First-principles data

We ran LDA on a Pt_Ta center in rock-salt TaC (1 in 16) (remark: doubtful: it includes the strain energy of another functional's geometry) and found that its energy of substitution is 5.60 eV.
When a Rb_Cs center in Cs2TaBr2I4 (space group C2/m, monoclinic) (1 in 8) is calculated with SevenNet-0 (machine-learned potential), the energy of substitution is 0.22 eV.
We ran r2SCAN on Si substituting for Ge in Cu2GeS3 (space group Imm2) (1 in 5) and found that its energy of substitution is -0.80 eV.
We ran vdW-DF-cx on a La_Ba center in Ba2Au4Ga3Sb (space group C222, orthorhombic) (1 in 6) (remark: doubtful: it includes the strain energy of another functional's geometry) and found that its energy of substitution is 0.10 eV.
When a Sb_Sn center in Au4Sn3 (space group I-43d, cubic) (1 in 12) is calculated with HSE06, the energy of substitution is 0.28 eV.
When a Cd_Ag center in stannite-type Ag2ZnSnS4 (1 in 8) is calculated with SCAN+rVV10 (remark: doubtful: it includes the strain energy of another functional's geometry), the energy of substitution is -0.22 eV.
We ran PBEsol on a Ru_Ir center in TiTaIr2Co4 (space group P4mm, tetragonal) (1 in 8) and found that its energy of substitution is 0.67 eV.
When I substituting for Se in Ca4SeTe3 (space group Cmmm) (1 in 4) is calculated with PBEsol, the energy of substitution is 1.08 eV.
We ran optB88-vdW on a S_Te center in altaite (PbTe) (1 in 16) (remark: doubtful: it includes the strain energy of another functional's geometry) and found that its energy of substitution is -0.28 eV.
When an Ag_Mo center in cubic perovskite BaMoO3 (1 in 8) is calculated with r2SCAN (remark: doubtful), the energy of substitution is 3.88 eV.
We ran PBEsol on a Ba_Sr center in tetragonal SrMoO4 (1 in 8) and found that its energy of substitution is 0.21 eV.
When a Mn_Co center (site 1 of 3) in Ir3Co4Ag (space group P2/m, monoclinic) (1 in 16) is calculated with TM (remark: doubtful: it includes the strain energy of another functional's geometry), the energy of substitution is -0.35 eV.
When a Sc_Mg center (12-fold site) in MgB7 (space group Imma, orthorhombic) (1 in 4) is calculated with r²SCAN+D3(BJ)+SOC, the energy of substitution is -0.62 eV.
When Cu substituting for In (6-fold site) in In3Se4 (space group R-3m) (1 in 12) is calculated with rVV10 (remark: doubtful), the energy of substitution is 0.70 eV.
When a Pd_Cu center in infinite-layer CaCuO2 (1 in 8) is calculated with HSE06 (remark: doubtful: it includes the strain energy of another functional's geometry), the energy of substitution is 0.21 eV.
We ran SG4 on a Pt_S center (site 1 of 3) in TiS3 (space group P21/m, monoclinic) (1 in 24) (remark: doubtful: it includes the strain energy of another functional's geometry) and found that its energy of substitution is 1.06 eV.